We ran r2SCAN+U on the (010) facet of MgV2O10P2 in P21/c, no. 14 (terminated by half a layer of O over V) and found that its specific surface energy is 0.7 J m-2.
When UH12C8O6 in P-1 is calculated with hybrid DFT (HSE06), the calculated monolayer band gap is 4.62 eV.